r2SCAN+rVV10 shifted to the HSE06 gap gives Tl₂UBr₅Cl (space group I4mm, tetragonal) an E_onset (direct absorption, α = 1/μm) of 3.12 eV, a calculated absorption onset energy minus bandgap of 0.04 eV, an E_onset (direct absorption, α = 10/μm) of 5.32 eV, an α at 589 nm (direct transitions only) of 0.00 per μm and a theoretical maximum power conversion efficiency of a 0.5 μm thick solar cell from direct absorption of 0.9 %.